Computed values

wurtzite GaN (P63mc), Ca on Ga's site next to interstitial Li, charge 0
functional: DFT (r2SCAN)
remark: such values missed their lab check, which had only other elements
initial-state Ga 2p binding-energy shift from the perfect crystal (one atom 1.9 Å from the defect's centre): 0.19 eV
initial-state Ga 2p binding-energy shift from the perfect crystal (mean over 2 atoms 2.0 Å from the defect's centre): 0.13 eV
initial-state Ga 2p binding-energy shift from the perfect crystal (mean over 2 atoms 3.8 Å from the defect's centre, the lower in value of 2 sorts there): 0.41 eV
initial-state Ga 2p binding-energy shift from the perfect crystal (one atom 3.8 Å from the defect's centre, the higher in value of 2 sorts there): 0.44 eV

beta-Ga2O3 (C2/m), C on O's site next to Hf on Ga's site, charge -1, on the Ga site with 6 O at 1.94 to 2.08 Å and the O site with 4 Ga at 1.87 to 2.08 Å
functional: DFT (r2SCAN)
remark: such values missed their lab check, which had only other elements
initial-state Ga 2p binding-energy shift from the perfect crystal (one atom 2.3 Å from the defect's centre): -0.76 eV
initial-state Ga 2p binding-energy shift from the perfect crystal (one atom 2.4 Å from the defect's centre): -0.73 eV
initial-state Ga 2p binding-energy shift from the perfect crystal (one atom 2.6 Å from the defect's centre): -1.08 eV